Formula & Case & Functional & Remark & E_ads of the molecule (negative = bound) [eV] \\
\hline
bare Ru(0001) & tricarbonyl(2,3-dimethylbutadiene)ruthenium adsorbed on a full inhibitor layer of butanethiol (bound by BuSH → C4H9S* + ½ H2; 5.7 per nm²), 1.57 nm² cell & optB88-vdW//r2SCAN+rVV10 & not checked against measurements & -0.63 \\
amorphous SiO2 with 4.1 OH/nm² & AsH3 adsorbed, 1.45 nm² cell & rev-vdW-DF2//r2SCAN+rVV10 & not checked against measurements; one patch of a glass that a learned potential made; the slab has a lower form & -0.40 \\
bare (100) face of TiN & bis(ethylcyclopentadienyl)ruthenium adsorbed on a full inhibitor layer of 1,2,4-triazole (bound by triazole → C2H2N3* + ½ H2; 5.6 per nm²), 1.78 nm² cell & r2SCAN+rVV10 & not checked against measurements & -1.00 \\
clean (110) surface of molybdenum & Mo(C6H6)2 adsorbed on a full inhibitor layer of bis(dimethylamino)dimethylsilane (bound by SiMe2(NMe2)2 → SiC6H17N2* + ½ H2; 2.0 per nm²), 1.54 nm² cell & rev-vdW-DF2//r2SCAN+rVV10 & not checked against measurements; a structure isn't fully relaxed & -0.58 \\
amorphous Al2O3 with 7.2 OH/nm² & H2 adsorbed on a full inhibitor layer of trichloro(propyl)silane (bound by Si(nPr)Cl3 + H* → SiC3H7Cl2* + HCl; 2.7 per nm²), 1.11 nm² cell & r2SCAN+rVV10 & this method missed its lab check on layers' densities and losses; one patch of a glass that a learned potential made; the slab has a lower form & -0.12 \\
clean (110) surface of tungsten & Mo(CO)6 adsorbed on a full inhibitor layer of aniline (bound by aniline → C6H6N* + ½ H2; 2.0 per nm²), 1.48 nm² cell & r2SCAN+rVV10 & not checked against measurements & -0.62 \\
amorphous Si3N4 surface with 4.3 NH2 nm⁻² and 4.3 NH nm⁻² & HfCl4 adsorbed on a full inhibitor layer of CF3COOH (bound by CF3COOH + NH2* → C2O2F3* + NH3; 3.4 per nm²), less one molecule per cell,, 1.16 nm² cell & optB88-vdW//r2SCAN+rVV10 & not checked against measurements; one patch of a glass that a learned potential made; the slab has a lower form & -1.04 \\
hydroxylated m-ZrO2(-111), bridging OH coverage 4.5 nm⁻² & MoO2Cl2 adsorbed on a full inhibitor layer of aniline (bound by aniline + OH* → C6H6N* + H2O; 2.3 per nm²), 1.33 nm² cell & optB88-vdW//r2SCAN+rVV10 & not checked against measurements & -2.00 \\
amorphous HfO2 with 6.7 OH/nm² & Hf(NO3)4 adsorbed, 1.19 nm² cell & HSE06-D3(BJ)//r2SCAN+rVV10 & not checked against measurements; a lower, reacted state exists; one patch of a glass that a learned potential made & -2.46 \\
clean (111) surface of copper & HfCl4 adsorbed on a full inhibitor layer of benzotriazole (bound by benzotriazole → C6H4N3* + ½ H2; 4.7 per nm²), less one molecule per cell,, 1.48 nm² cell & rev-vdW-DF2//r2SCAN+rVV10 & not checked against measurements; the inhibitors move aside, over an unknown barrier & -1.07 \\